| formula | case | theory | remark | A_iso(⁶⁹Ga) [MHz] | axial hyperfine coupling constant b of ⁶⁹Ga (with A∥ = a + 2b) [MHz] |
|---|---|---|---|---|---|
| GaN | Ag-on-Ga substitution, charge 0, spin 1, about Cs symmetry, nucleus: Ga with 4 N at 1.93 to 1.95 Å, 1.93 Å from the atom with the most spin, mean of 2 alike | PBEsol on HSE06 geometries | the isotropic part lacks core polarization | -25.6 | -0.83 |